Lithium at the manganese position (Li$_{\mathrm{Mn}}$) in Cu3Au-type MnPt$_{3}$ (1 in 8) was studied in TM, where its DOS within ~0.4 eV of E$_{F}$ equals 0.795 states/eV per atom, its spin polarization around the Fermi energy equals 23.55 %, its net magnetic moment of the simulation cell (spin only) equals 29.87 Bohr magnetons and its largest local spin magnetic moment μ$_{spin}$ equals 3.839 Bohr magnetons.